Computed values

r2SCAN gives Ca5 Co2 N6 [C2/c] a stiffness coefficient c44 of 48.9 GPa, a stiffness coefficient c55 of 51.2 GPa, a stiffness coefficient c66 of 50.7 GPa, a stiffness coefficient c15 of -7.0 GPa, a stiffness coefficient c25 of 0.8 GPa and a stiffness coefficient c35 of -20.1 GPa.
r²SCAN+rVV10 predicts that Mn2 Pd1 Te6 [P-31m] has a Vzz(Mn) of 1.00 ×10²¹ V/m², an EFG asymmetry parameter η at the Mn site of 0.00, a Mn quadrupolar coupling constant CQ (absolute value) of 7.94 MHz, a highest pure quadrupole resonance frequency of manganese of 2.38 MHz, a Vzz(Pd) of 0.79 ×10²¹ V/m² and an EFG asymmetry parameter η at the Pd site of 0.00.
r²SCAN+rVV10 gives CuInHfTe2Se [Cmcm] a mean net atomic charge of Cu from Bader analysis of 0.22 e, a mean net atomic charge of In from Bader analysis of 0.65 e, a mean net atomic charge of Hf from Bader analysis of 1.87 e, a mean net atomic charge of Te from Bader analysis of -0.86 e and a mean net atomic charge of Se from Bader analysis of -1.03 e.
r2SCAN gives Ba2Ga3Al6 [P-62m] a CIE L* of 82, a color coordinate a* of 3, a b* value of -3 and a CIELAB chroma of 4.
HSE06 predicts that Mg1 O1 [P6_3/mmc] has a calculated E_gap of 6.02 eV. In the lab, Mg1 O1 (rock-salt, Fm-3m) shows a band gap of 8.0 eV (approximate value).
r2SCAN predicts that O9 Sr3 Ta2 Zn1 [P-3m1] has a stiffness coefficient c11 of 269 GPa, a stiffness coefficient c12 of 112 GPa, a stiffness coefficient c13 of 103 GPa, a stiffness coefficient c33 of 284 GPa, a stiffness coefficient c44 of 61.1 GPa and a stiffness coefficient c14 of 15.0 GPa.
r2SCAN predicts that Cu5Zn7Ga [Imm2] has an average volume per atom of 13.7 Å³ per atom.
r2SCAN gives Fe3 Hf2 Ru1 [P6_3/mmc] a 450 nm reflectance of 56 %, a 550 nm reflectance of 58 %, a 633 nm reflectance of 60 % and a 650 nm reflectance of 61 %.
r2SCAN gives Ag3 Cu1 Y4 [P4/mmm] a minimum Y–Cu interatomic distance of 3.04 Å and a minimum Y–Ag interatomic distance of 3.13 Å.
r2SCAN gives Al4 Au3 In1 La2 [P-4m2] an imaginary part of the dielectric constant due to interband transitions at 0.5 eV of 52, an imaginary part of the dielectric constant due to interband transitions at 0.75 eV of 31, an imaginary part of the dielectric constant due to interband transitions at 1 eV of 21, an imaginary part of the dielectric constant due to interband transitions at 1.25 eV of 17, an imaginary part of the dielectric constant due to interband transitions at 1.5 eV of 19 and an imaginary part of the dielectric constant due to interband transitions at 2 eV of 16.
r2SCAN gives Mg1 Pd2 Sn2 [Pmmn] an average volume per atom of 19.7 Å³ per atom.
r2SCAN gives Ba2 Cu3 Pd1 Sn4 [P-4m2] a σ_abs/V for a small spherical nanoparticle in water at λ = 400–700 nm of 25 μm²/μm³ and a σ_abs/V for a small spherical nanoparticle in water at λ = 700–1350 nm of 5.9 μm²/μm³.
r2SCAN gives Ba1 Mn1 O6 Po1 [P312] a magnetization M of 0.00 Bohr magnetons per atom.
HSE06 gives gillespite (BaFeSi4O10) a calculated E_gap of 4.22 eV.
r2SCAN gives Au1 Co4 Nb1 [F-43m] a Nb 4d orbital occupancy per atom of 4.4, an EF-referenced center of mass of the occupied Nb 4d partial DOS of -2.99 eV, a Co 3d orbital occupancy per atom of 7.8, an EF-referenced center of mass of the occupied Co 3d partial DOS of -2.91 eV, an Au 5d orbital occupancy per atom of 9.6 and an EF-referenced center of mass of the occupied Au 5d partial DOS of -5.53 eV.
HSE06 predicts that LiGaI4 [P21/c] has a calculated E_gap of 3.41 eV.
r²SCAN+rVV10 predicts that Al1 Cd1 Po1 Sb1 [R3m] has an average electron effective mass of 0.06 m0.
r²SCAN+rVV10 predicts that Ge2 Pb1 S6 Tl2 [C2/c] has a Tl 6s orbital occupancy per atom of 1.9, a DOS-weighted average of E − E_VBM over occupied Tl 6s states of -4.00 eV, a Tl 6p orbital occupancy per atom of 0.9, a Pb 6s orbital occupancy per atom of 2.0, a DOS-weighted average of E − E_VBM over occupied Pb 6s states of -6.59 eV and a Pb 6p orbital occupancy per atom of 1.5.
r2SCAN gives Ir6 Ta1 Ti5 [Immm] a mean Bader atomic volume of titanium of 8.8 Å³, a mean Bader atomic volume of tantalum of 13.9 Å³ and a mean Bader atomic volume of iridium of 20.3 Å³.
r2SCAN predicts that Au1 Nb1 Ta1 [P2_1/m] has a real part of the dielectric constant at a wavelength of 633 nm of -4.2 and an optical dielectric constant (imaginary part, 633 nm) of 24.
r2SCAN predicts that Au2 La1 Zn4 [P4_2/mnm] has an average volume per atom of 18.6 Å³ per atom.
r²SCAN+U gives BaCoV2O8 [P-3] a Pugh's ductility index (B/G) of 1.21, a vl of 4.71 km/s, a transverse speed of sound of 2.95 km/s, a mean sound velocity vm of 3.25 km/s, a ΘD of 406 K and a κph,min of 1.0 W/(m·K).
r2SCAN gives SrMnAuP [P4/nmm] a stiffness coefficient c11 of 116 GPa, a stiffness coefficient c12 of 35.3 GPa, a stiffness coefficient c13 of 34.3 GPa, a stiffness coefficient c33 of 86.4 GPa, a stiffness coefficient c44 of 23.0 GPa and a stiffness coefficient c66 of 40.5 GPa.
r²SCAN+rVV10 predicts that CaBr2·4H2O [P-1] has a hole mass along an axis tilted 10° from [011] of 0.92 m0, a hole mass along an axis tilted 17° from [01−1] of 6.8 m0 and a hole band mass in a direction inclined at 17° to [100] of 25 m0.
r²SCAN+U gives Ca1 F6 Fe1 [P-1] an average volume per atom of 13.8 Å³ per atom.
HSE06 gives C3 S3 Ta2 Ti4 [C2/c] a calculated band gap including spin-orbit coupling of 0.00 eV.
r2SCAN gives Ti4Cu2In5 [P2/m] an In 5p orbital occupancy per atom of 2.3 and an EF-referenced center of mass of the occupied In 5p partial DOS of -3.22 eV.
r2SCAN gives O6 Pd2 Ru1 [P4_2/mnm] a minimum Ru–O interatomic distance of 1.94 Å and a minimum Pd–O interatomic distance of 1.99 Å.
r2SCAN gives AlAsO4 [I-4] a stiffness coefficient c16 of -0.6 GPa.
HSE06 gives Bi1 Cl6 Cu2 Rb1 [R-3] a calculated direct gap Eg^dir of 3.57 eV, a calculated band gap including spin-orbit coupling of 2.57 eV and a calculated minimum direct band gap with spin-orbit coupling of 2.60 eV.
HSE06 gives Ag2 Al1 As1 Se4 [I-4] a calculated E_gap of 1.48 eV.
r2SCAN predicts that Co8 Ga1 Zr3 [R3m] has a modulus of rigidity (G) of 44.9 GPa, an elastic modulus (E) of 123 GPa, a Poisson ratio of 0.37, a density ρ of 8.35 g/cm3, a modulus of hydrostatic compression of 162 GPa and an AU of 1.3.